First-principles data

Cu_Pt[0] (4-fold site) in tetragonal Ba2CuGe4Pt3 [P-4m2] (supercell of 30 atoms) was studied in r²SCAN+SOC, where its N(E) within ~0.4 eV of EF equals 0.479 states/eV per atom.

Within r²SCAN+rVV10, monoclinic Al2Ca3Tl4 [C2/m] is found to have a N(E) within ~0.4 eV of EF of 0.364 states/eV per atom.

Within PBEsol, C_P (next to 1 Al and 3 Ga) in monoclinic ordered Ga3.5Al0.5N3P [Cm] (substitution level 1/4) is found to have a N(E) within ~0.4 eV of EF of 0.056 states/eV per atom.

orthorhombic Ag2HgLa4Sn [Pmmm] was studied in HISS, where its N(E) within ~0.4 eV of EF equals 0.707 states/eV per atom.

Within LDA, Sn3Ge13 [Cm] is found to have a N(E) within ~0.4 eV of EF of 0.125 states/eV per atom.

Within r2SCAN, Ta_In in cubic In2Pt [Fm-3m] (12.5% Ta substitution) (remark: doubtful: the k-mesh, or the interpolation on it, may be too coarse) is found to have a N(E) within ~0.4 eV of EF of 0.389 states/eV per atom.

Sn_Ge (8-fold site) in tetragonal CaGe3Zn4 [P4/mmm] (substitution level 1/12) was studied in r²SCAN+SOC, where its N(E) within ~0.4 eV of EF equals 0.171 states/eV per atom.

tetragonal Ge2InLa2 [P4/mbm] was studied in N12, where its N(E) within ~0.4 eV of EF equals 0.536 states/eV per atom.

Within r2SCAN, V_Ni[0] in rhombohedral Co4Cu3Ni [R-3m] (supercell of 32 atoms) is found to have a N(E) within ~0.4 eV of EF of 0.789 states/eV per atom, a spin polarisation near the Fermi level of -66.10 %, a cell spin magnetic moment of 30.8 μB and a largest local magnetic moment (spin contribution) of 1.980 μB.

Within r2SCAN, Be_Si in epsilon-FeSi-type nickel monosilicide (12.5% Be substitution) is found to have a N(E) within ~0.4 eV of EF of 0.255 states/eV per atom.

monoclinic Pd4SrY3 [Cm] was studied in optB88-vdW, where its N(E) within ~0.4 eV of EF equals 0.637 states/eV per atom.

As_Al in orthorhombic AlHf3N [Cmcm] (substitution level 1/6) was studied in PBEsol, where its N(E) within ~0.4 eV of EF equals 0.475 states/eV per atom.

Within r2SCAN, monoclinic GeSi7Ti3W [P2] is found to have a N(E) within ~0.4 eV of EF of 0.290 states/eV per atom.

tetragonal In2ZnZr3 [P4/mmm] was studied in HSE06, where its N(E) within ~0.4 eV of EF equals 0.587 states/eV per atom.

rhombohedral Al2C5Hf2Si2 [R3m] was studied in HSE06, where its N(E) within ~0.4 eV of EF equals 0.115 states/eV per atom.

Within LDA, Hf substituting for Zr in L12 ZrRh3 [Pm-3m] (1 in 8) is found to have a N(E) within ~0.4 eV of EF of 0.945 states/eV per atom.